| Formula | Symmetry | System | Functional | Remark | Result |
|---|---|---|---|---|---|
| silanol-terminated SiO2 (α-cristobalite, (101) face) with 4.9 single ≡Si–OH sites per nm² | - | O atom (in C3H7O2V; bonded to C and V; accepting an H bond from O) of the adsorbed product of the step O-VO(OiPr)2* + H → O-VO(OiPr)* + iPrOH (earlier: VO(OiPr)3 binds at O-H and loses OiPr as iPrOH), adsorbed at an areal density of 0.61/nm² | PBEsol ΔSCF on r2SCAN+rVV10 geometries | not checked against measurements; the product may have lower forms | core-level O 1s binding-energy shift (relative to O bonded to C and V in gaseous VO(OiPr)3) -0.31 eV |
| the reaction SiBr* + H* → HBr* + Si* on Si/Ti-terminated C54-TiSi2(131) (axes a < b < c) | - | - | harmonic transition-state theory on optB88-vdW//rev-vdW-DF2 | the same calculation in rev-vdW-DF2 missed its lab check on barriers; a lower minimum lies just before the saddle; the saddle is mainly another motion than the bond's breaking | log10 of the forward rate constant in site⁻¹ s⁻¹ at 200 °C and unit coverages 9.3; log10 of the forward rate constant in site⁻¹ s⁻¹ at 300 °C and unit coverages 10.1; log10 of the forward rate constant in site⁻¹ s⁻¹ at 400 °C and unit coverages 10.6 |
| a 2-atom Sb cluster on bare RuO2(110) | - | lowest form found, unreacted with the surface | r2SCAN+rVV10 | this method missed its lab check; the slab's magnetism may be an artefact; a cluster changed between flat and heaped in this method | binding energy per atom relative to isolated adatoms (positive = bound) 0.36 eV; E_detach (one atom to an isolated adatom) 0.73 eV; per-atom atomisation energy of the adsorbed cluster into gas-phase atoms, leaving the clean slab 3.26 eV |
| amorphous In-Ga-Zn-O (In:Ga:Zn = 2:1:2) | - | O atom (bonded to 1 Ga and 2 Zn; to 1 In, 1 Ga and 2 Zn without the defect; 3.09 Å from the defect) at an O vacancy holding two H (charge +2; as one H on metal and a hydroxyl; the missing O was bonded to 3 In and 1 Zn; nearest metals Zn at 1.9 Å, In at 2.1 Å, In at 2.2 Å, Ga at 3.7 Å and In at 3.8 Å) | DFT (r2SCAN) | not checked against measurements; a learned potential made the glass; without the cell's charged background, about 0.2 eV higher per unit of positive charge; with the core hole its sign may differ | ΔE_B(O 1s, initial state) with respect to the pristine-film O average 0.32 eV; O 1s BE shift (initial state only, same atom, defective minus pristine) -0.10 eV |
| C-type yttrium oxide | - | calcium–hydrogen defect pair (Ca_Y–H_i), charge 0, on the Y site with 6 O at 2.28 Å, atom: Ca with 6 O at 2.28 to 2.45 Å, part of the defect | HSE06 ΔSCF on r2SCAN geometries | such values missed their lab check, which had only other elements | Ca 2p core-level binding energy shift relative to substitutional Ca on the Y site in charge state -1 0.38 eV |
| hydrolysis of the Ge-Ge bond in GeH2(GeH3)-GeH3 (a cluster model of germanium) in aqueous solution | - | etchant at 1 mol/L, no additional explicit waters, direct adduct-free path | ωB97M-V/C-PCM//B3LYP-D4 | this method missed its lab check | Gibbs free energy of the reactant complex relative to the separated reactants at 25 °C 20.3 kJ mol⁻¹; relative free energy of the transition state with respect to the separated reactants, Ge-O forms, Ge-Ge breaks and H transfers, 25 °C 201.8 kJ mol⁻¹; ΔG(separated reactants → product complex) at 25 °C 38.3 kJ mol⁻¹ |
| the second intermediate in the aqueous cleavage of the Si-O bond of Si(CH3)2-O in the ring Si(CH3)2O(SiH2O) (a cluster model of a low-k organosilicate) by H3PO4 | - | 3 further explicit waters, etchant at 1 mol/L, associative path; at this point: adduct | B3LYP-D4/C-PCM | - | r(Si–O_leaving) 1.842 angstrom |
| amorphous Si3N4 with 4.3 NH2 and 4.3 NH per nm² | - | band of the Si-N stretch of NH2 bonded to Hf and Si (one mode per cell) at the reacting site after the step N-H* + HfCl4 → N-HfCl3* + HCl, 1.2 nm² cell | rev-vdW-DF2 | such values missed their lab check in r2SCAN+rVV10; one small patch, and a learned potential made the glass; the product may have lower forms | harmonic frequency 736 cm^-1 |
| Al(C2H5) adsorbate on Ni2Al3(10-11), Al-terminated | - | - | rev-vdW-DF2 | - | minimum Al-Al bond length between adsorbate and surface 2.60 angstrom; intra-adsorbate Al–C bond length 1.99 angstrom; intra-adsorbate C–H bond length 1.10 angstrom; C-C bond length of the adsorbed species 1.53 angstrom |
| surface reaction SiH3N(CH3)2_ads → SiH2N(CH3)2_ads + H_ads on Ti5Si3(0001), Si/Ti termination | - | - | RPBE//rev-vdW-DF2 | not checked against measurements; the program warned about an electronic state | reaction energy with each species adsorbed separately -1.10 eV |
| reaction MoH2Cp2* → MoHCp2* + H* on Si-terminated tetragonal MoSi2(112) precovered with 3.0 (Cp) per nm² | - | 1.65 nm² of surface per periodic cell | rev-vdW-DF2 | this method missed its lab check on clean surfaces' barriers; the search may have missed a lower arrangement of the layer; any barrier to entering the layer is left out | transition-state energy referenced to the vapour-phase reactant -0.23 eV |
| amorphous In-Ga-Zn-O (In:Ga:Zn = 1:4:1) | - | In atom (bonded to 6 O; 3.69 Å from the defect) at an O vacancy holding one H (charge +1; as H on metal; the missing O was bonded to 1 In, 2 Ga and 1 Zn; nearest metals Ga at 1.8 Å, Zn at 2.1 Å, Ga at 2.3 Å, In at 2.4 Å and Ga at 3.5 Å) | DFT (r2SCAN) | not checked against measurements; a learned potential made the glass; without the cell's charged background, about 0.2 eV higher per unit of positive charge; with the core hole its sign may differ | ΔE_B(In 1s, initial state) with respect to the pristine-film In average 0.18 eV; In 1s BE shift (initial state only, same atom, defective minus pristine) 0.11 eV |
| hydroxylated anatase TiO2(001) at a terminal OH coverage of 4.7 nm⁻² | - | Cl atom (in Cl3Ti; bonded to Ti; one of 2 alike) of the adsorbed product of the step O-H* + TiCl4 → O-TiCl3* + HCl, adsorbed at an areal density of 0.78/nm² | r2SCAN on r2SCAN+rVV10 geometries | the real surface's full reconstruction is left out; the product may have lower forms | Bader charge of Cl with the core hole (hole charge included) 0.12 e; Bader electrons gained by the adsorbate upon core-hole creation (overestimates the charge transfer) 0.27 |
| Si(001)-2×1 surface without adsorbates | - | band of the C-H stretch of CH bonded to three Si (one mode per cell) at the reacting site after the step AsH3(g) → AsH2* + H* (at the two atoms of one dimer (bare Si and bare C)), cell covering 2.4 square nanometres | r2SCAN+rVV10 | the product may have lower forms | harmonic frequency 3005 cm^-1; ν_anh (Morse estimate) 2871 cm^-1; harmonic vibrational frequency upon H-to-D isotopic substitution 2206 cm^-1 |
| amorphous In-Ga-Zn oxide (In:Ga:Zn = 5:1:6) | - | In atom (bonded to 5 O; 2.46 Å from the defect) at interstitial H (charge +1; as a hydroxyl; nearest metals Zn at 2.2 Å, In at 2.5 Å, Zn at 2.5 Å, In at 2.5 Å and In at 2.6 Å) | DFT (r2SCAN) | such values missed their lab check, which had only other elements; a learned potential made the glass | ¹¹⁵In nuclear quadrupole coupling constant (C_Q) -160 MHz; EFG tensor asymmetry 0.38 |
| step Al(N(CH3)2)3* ⟶ Al(N(CH3)2)2* + N(CH3)2* over Al-terminated RuAl(100) bearing 11.2 × 10¹⁴ F atoms cm⁻² | - | 1.61 nm² of surface per periodic cell | harmonic transition-state theory on RPBE//rev-vdW-DF2 | the barrier may be too high, as the path starts above the reactants' lowest state; the layer rearranges into a higher form than its reference, and a lower one may exist; the search may have missed a lower arrangement of the layer; any barrier to entering the layer is left out; may be too fast, as any rise to the separated fragments isn't counted | log10 γ (reaction probability per gas-phase collision with the surface, no blocking by the layer, 300 °C) -5.2 |
| Rh(hfac)(CO)2 adsorbed on Rh(111) precovered with 7.6 O per nm² | - | 1.57 nm² cell, hfac: hexafluoroacetylacetonate | optB88-vdW//rev-vdW-DF2 | the same calculation in rev-vdW-DF2 missed its lab check on clean surfaces; the layer rearranges into a higher form than its reference, and a lower one may exist; the layer has a lower arrangement that the search missed; the search may have missed a lower arrangement of the layer | energy of adsorption (negative = exothermic) -2.07 eV; shift in adsorption energy vs. the clean surface (positive if weaker) 1.34 eV |
| InGaZnO4 (amorphous, 6.9 surface OH per nm²) | - | Cl atom (in Cl4Ta; bonded to Ta, and to In of the surface) of reacted TaCl5 (split into Cl4Ta (on In and O) and Cl (on Ga)), adsorbed at an areal density of 0.86/nm² | r2SCAN ΔSCF on r2SCAN+rVV10 geometries | not checked against measurements; one small patch, and a learned potential made the glass; the surface is metastable, as it has a lower form; other products may be lower | core-level Cl 2p3/2 binding-energy shift relative to Cl bonded to Ta in gaseous TaCl5, a mean over 5 such atoms -2.57 eV; ΔE_IS(Cl 2p3/2) relative to Cl bonded to Ta in gaseous TaCl5, averaged over 5 such Cl atoms -1.61 eV; CLS_FS of Cl 2p3/2 with respect to Cl bonded to Ta in gaseous TaCl5, a mean over 5 such atoms -0.96 eV |
| niobium trialuminide | I4/mmm, #139 | TiAl3-type (D022) structure, pulled in tension along [100] under a constant hydrostatic pressure of 8 GPa, other stresses allowed to relax, with stress and strain zeroed at the pressurized state | RPBE | - | true stress σ at a tensile strain of 13.8% 23.9 GPa |
| single Ti atom inserted into an amorphous SiCN:H network with 39 at.% H | - | +1 charge state, average over supercells | HSE06 on r2SCAN geometries | not checked against measurements; the glass is a bond-switching model; an electronic state is unsure; a lower path may be missing; a saddle is unconfirmed | overall barrier to travel 10 Å from the most stable position 3.47 eV |
| hydroxylated α-Al2O3(0001) (15.3 bridging OH/nm²) | - | Al atom (in C4H10AlO4; bonded to O and C, and to 3 O of the surface) of the adsorbed product of the step O-AlMe(OiPr)* + O3 → O-AlMe(OCMe2-OOOH)* (earlier: AlMe2(OiPr) monomer binds at O-H and loses Me as CH4), adsorbed at an areal density of 0.73/nm² | PBEsol ΔSCF on r2SCAN+rVV10 geometries | its lab check passed, but had no case like this; the product may have lower forms | Al 2p3/2 chemical shift referenced to the substrate's own Al 2p3/2 line 0.19 eV |
| amorphous InZnO_x (In/Zn = 5/1) | - | O atom (bonded to 4 In; 2.58 Å from the defect) at an O vacancy holding one H (charge +1; as H on metal; the missing O was bonded to 4 In; nearest metals In at 2.0 Å, In at 2.4 Å, In at 2.4 Å, In at 2.9 Å and In at 3.4 Å) | LAK on r2SCAN geometries | such values missed their lab check; a learned potential made the glass | C_Q (e²qQ/h) of ¹⁷O 0.76 MHz |
| bare tetragonal SrTiO3(001), TiO2-ended | - | ordered monolayer of the amine C18H39N (R-NH2 → RNH2*, R = octadecyl) | r2SCAN+rVV10 on rev-vdW-DF2 geometries | not checked against measurements; a small difference, which magnifies errors | reaction energy ΔE_r per molecule inserted into the monolayer (from 3.30 to 4.95 molecules/nm², negative if downhill) -2.4 eV |
| short-circuited Pt/BaTiO3/Pt heterostructure (tetragonal P4mm film, all layers (001)-oriented) | - | 17 cation planes thick, ending in TiO2, fcc Pt strained to fit the film, abrupt single-domain model, with Nb in place of all the outermost cations at its top interface, polarized toward the top interface, reached by spontaneous reversal from the opposite polarity, planes counted from the interface that the polarization points away from | r2SCAN+rVV10 | not checked against measurements | mean net Bader charge on the cations of cation layer 1 2.18 e; mean net Bader charge on the cations of cation layer 2 1.57 e; mean net Bader charge on the cations of cation layer 3 2.28 e; mean net Bader charge on the cations of cation layer 4 1.56 e; mean net Bader charge on the cations of cation layer 5 2.28 e; mean net Bader charge on the cations of cation layer 6 1.56 e |